Computed values

formula	space group	system	functional	remark	electron affinity (semilocal DFT) [eV]	E<sub>vac</sub> − E<sub>VBM</sub> (semilocal DFT) [eV]
V<sub>2</sub>W<sub>8</sub>Mo<sub>2</sub>O<sub>35</sub> (001)	C2, #5	-	r2SCAN+rVV10	-	7.07	9.17
Cd4AuAl(BF4)4F12	P-1	(001) surface	r2SCAN+rVV10	-	8.85	11.03
Li<sub>4</sub>HgCdSn<sub>2</sub>S<sub>8</sub> (001)	P-42m, #111	-	r2SCAN+rVV10	-	3.10	5.18
ScAl7N8	Cm	(001) surface	r2SCAN+rVV10	from the mean of two faces 1.8 eV apart; about 0.4 eV more on a face of like energy	0.96	5.59
KNaAl2Te2S2	C2/c	(001) surface	r2SCAN+rVV10	-	2.52	5.47
monoclinic Gd<sub>2</sub>MoO<sub>6</sub> (42-1)	-	-	r2SCAN	about 1.6 eV more on a face of like energy	3.93	6.34
In<sub>2</sub>IrO<sub>6</sub> (110)	P4<sub>2</sub>/mnm, #136	-	r2SCAN+rVV10	-	6.56	6.66
SmPS<sub>4</sub> (101)	I4<sub>1</sub>/acd, #142	-	r2SCAN	4f levels left out	3.57	6.19
SrIrF<sub>6</sub> (11-26)	R-3, #148	-	r2SCAN+rVV10	a learned potential puts a cut that couldn't be used 0.15 J/m² lower	6.26	6.71
BiRuO<sub>5</sub> (001)	P1, #1	-	r2SCAN+rVV10	-	6.67	6.95
RbNa<sub>2</sub>LiSc<sub>4</sub>O<sub>8</sub> (0001)	R-3m, #166	-	r2SCAN	-	-3.01	1.03
InSiS<sub>3</sub> (0001)	P-31m, #162	-	r2SCAN+rVV10	-	4.84	6.38
Rb<sub>2</sub>UO<sub>2</sub>Cl<sub>4</sub>·2H<sub>2</sub>O (010)	P-1, #2	-	r2SCAN+rVV10	-	4.75	7.33
Na<sub>2</sub>Sr<sub>3</sub>O<sub>4</sub> (0001)	R-3m, #166	-	r2SCAN+rVV10	-	-1.12	2.65
PbGaF7	P21/c	(110) surface	r2SCAN+rVV10	-	9.16	11.36
In<sub>5</sub>O<sub>5</sub>(OH)Cl<sub>4</sub> (001)	P2<sub>1</sub>/m, #11	-	r2SCAN+rVV10	-	5.59	7.94
RaTe (10-10)	P6<sub>3</sub>/mmc, #194	-	r2SCAN+rVV10	about 1.7 eV less on a face of like energy	3.02	5.32
SrTa<sub>2</sub>N<sub>4</sub> (110)	Cmcm, #63	-	r2SCAN+rVV10	about 0.4 eV less on a face of like energy	3.71	4.26
CaMg<sub>2</sub>Mn<sub>2</sub>(CN<sub>2</sub>)<sub>5</sub> (-211)	P-1, #2	-	r2SCAN+rVV10	-	1.73	4.31
Ba<sub>2</sub>Sr<sub>2</sub>Cu<sub>2</sub>MgScO<sub>5</sub>TeSeF (001)	P4/nmm, #129	-	r2SCAN+rVV10	-	0.27	1.91
CsNaLu<sub>2</sub>Te<sub>4</sub> (001)	Cmcm, #63	-	r2SCAN+rVV10	about 0.7 eV more on a face of like energy	2.26	3.69
K<sub>2</sub>SeS<sub>4</sub> (001)	P-1, #2	-	r2SCAN+rVV10	-	3.51	4.76
ZnHfTa<sub>2</sub>O<sub>8</sub> (101)	P2, #3	-	r2SCAN	a learned potential puts a cut that couldn't be used 0.22 J/m² lower	3.38	7.72
Sr3O2(OH)2	R-3m	(0001) surface	r2SCAN+rVV10	-	0.21	4.41
BaBON (01-12)	R-3c, #167	-	r2SCAN	about 1.4 eV more on a face of like energy; the crystal distorts in a learned potential	-0.56	2.62
LiZn4AuSi4F30	P1	(01-3) surface	r2SCAN+rVV10	-	8.26	10.36
Zn4Te3Se	P-43m	(110) surface	r2SCAN+rVV10	-	3.89	5.47
Ti3Pt4Sb4	I-42m	(101) surface	r2SCAN+rVV10	-	3.94	4.85
Ca(SCN)<sub>2</sub> (100)	C2/c, #15	-	r2SCAN+rVV10	-	3.00	6.78
Ca<sub>4</sub>Bi<sub>9</sub>CdSbO<sub>30</sub> (0001)	P3, #143	-	r2SCAN+rVV10	-	6.71	8.07
Cs<sub>8</sub>Li<sub>4</sub>Ga<sub>3</sub>AlAs<sub>8</sub> (100)	C2, #5	-	r2SCAN+rVV10	-	0.22	1.29
CsNbSBr<sub>4</sub> (100)	C2, #5	-	r2SCAN+rVV10	-	5.06	6.99